First-principles data

With r²SCAN, we obtain for interstitial F at the coincidence interface of tetragonal MoSi2(110) with N-terminated wurtzite AlN(000-1) (1 solute per 0.71 nm², 4:9 surface unit cell match, twist angle 0.1°, AlN strain -2.8% and -3.1%) (remark: this method missed its lab check; an idealized interface, with no sites tried inside the AlN; a lower, rearranged form isn't counted; a lower, rearranged form on a fracture surface isn't counted; the conductor would break within itself first; the fracture surfaces are metastable; includes a transfer of charge that parted faces wouldn't have) a Rice-Wang change in work of separation per solute atom, solute on the AlN fracture surface (negative if embrittling) of 0.55 eV and a solute-induced change in the work of separation per unit area, with the solute left on the AlN fracture surface of 0.12 J/m^2. Calculations on the reaction InCH3(g) → InCH3* (adsorption of a growth species) on clean AlAs(110) surface (calculated in a cell of 1.36 square nanometers) with HSE06-D3(BJ)//r²SCAN+rVV10 (remark: not checked against measurements) yield a ΔE_ads, negative for binding of -2.05 eV.